DFT results

Within r2SCAN, Ra substituting for Cs (site 2 of 2) in CsFeF4 in P4/nmm (1 in 4) (remark: not the ground state) is found to have an a of 7.833 Å, a cell length c of 6.265 Å, a ⟨d⟩ from the doped site to its 12 NNs of 2.995 Å and a per-atom volume change ΔV/V0 of -2.808 %. A Si substitutional on Sb (Si_Sb) in orthorhombic Li4K2AsSb in Pmm2 (1 of 4 replaced) was studied in r2SCAN, where its a equals 4.538 Å, its b equals 6.874 Å, its cell length c equals 6.459 Å, its ⟨d⟩ from the doped site to its 6 NNs equals 2.677 Å and its per-atom volume change ΔV/V0 equals -1.056 %. I substituting for Se (site 2 of 3) in beta-Ga2Se3 in Cc (1 in 30) was studied in r2SCAN, where its a equals 6.764 Å, its b equals 11.86 Å, its cell length c equals 6.735 Å, its ⟨d⟩ from the doped site to its 3 NNs equals 2.793 Å and its per-atom volume change ΔV/V0 equals 2.305 %. Within r2SCAN, Pt substituting for Si (next to 4 Si and 4 Zr) in ZrSi2 in C2/c (1 in 20) is found to have an a of 3.702 Å, a b of 14.86 Å, a cell length c of 3.668 Å, a ⟨d⟩ from the doped site to its 8 NNs of 2.716 Å and a per-atom volume change ΔV/V0 of 0.346 %. tetragonal Rh5V4 in I4/mmm was studied in r2SCAN, where its a equals 8.046 Å, its cell length c equals 3.766 Å, its theoretical density equals 9.784 g/cm3, its mean nearest-neighbor separation equals 2.603 Å and its separation of the closest pair of atoms equals 2.585 Å. Within r2SCAN, an Al substitutional on Zn (Al_Zn) in cubic ZnAu7 in Fm-3m (1 of 4 replaced) is found to have an a of 8.185 Å, a ⟨d⟩ from the doped site to its 12 NNs of 2.885 Å and a per-atom volume change ΔV/V0 of -0.043 %. An In substitutional on Zn (In_Zn) in monoclinic ZnCu2SiSSe3 in Cm (1 of 4 replaced) was studied in r2SCAN, where its a equals 7.871 Å, its b equals 7.825 Å, its cell length c equals 6.654 Å, its ⟨d⟩ from the doped site to its 4 NNs equals 2.711 Å and its per-atom volume change ΔV/V0 equals 2.615 %. monoclinic Zn3MgSi2O8 in C2 was studied in r2SCAN, where its a equals 9.558 Å, its b equals 6.962 Å and its cell length c equals 6.477 Å. NbW3SSe7 in Pm was studied in r²SCAN+rVV10, where its a equals 5.764 Å, its b equals 3.326 Å and its cell length c equals 12.94 Å. orthorhombic AlInN2 in Pmm2 was studied in r2SCAN, where its a equals 3.289 Å, its b equals 10.14 Å and its cell length c equals 4.598 Å. orthorhombic Cu5NiPt2 in Pbam was studied in r2SCAN, where its a equals 5.214 Å, its b equals 10.43 Å and its cell length c equals 3.637 Å. Within r2SCAN, Ge substituting for Sb in CsRbCd2Sb2 in P-3m1 (1 in 8) is found to have an a of 4.831 Å, a cell length c of 11.48 Å, a ⟨d⟩ from the doped site to its 3 NNs of 2.652 Å and a per-atom volume change ΔV/V0 of -1.213 %.